1. TiRh$_7$ in #225, +3% biaxial strain in the (001) plane, other dimensions held: HSEsol electronic density of states near the Fermi level (within about 0.2 eV) 0.851 states/eV per atom, total energy per atom referenced to zero strain 46.60 meV atom⁻¹, mean in-plane stress σ$_∥$ (positive = tensile) 17.25 GPa